DFT results

crystal & system & method & remark & result \\
\hline
amorphous SiO2 with 4.1 OH per nm² & etch step (*O)3Si(OH) + HF(g) + HF(g) → (*O)2SiF(OH) + *OH + HF(g) (HF breaking the Si-O back bond, with a second HF as the proton's relay), at a site where one Si atom starts bonded to O at 1.59, O at 1.61, O at 1.64, O at 1.65 Å, 1.45 nm² cell & HSE06-D3(BJ)//r2SCAN+rVV10 & not checked against measurements; one patch of a glass that a learned potential made; one site of one small amorphous model; the surface is metastable, as it has a lower form & E_ads of both molecules together before reaction (negative if bound) -1.22 eV; E_rxn, isolated reactants to isolated products -0.05 eV; reaction energy from the separated reactants to the separated products, at the best site found -1.36 eV; reaction energy from the separated reactants to the adsorbed products, before desorption -0.35 eV \\
NH3 on GaN(10-10) where each outermost Ga holds one NH2 and each outermost N holds one H & molecular adsorption, coverage 1.01 nm⁻² & rev-vdW-DF2//r2SCAN+rVV10 & not checked against measurements & energy of adsorption, negative when adsorption is favorable -0.36 eV \\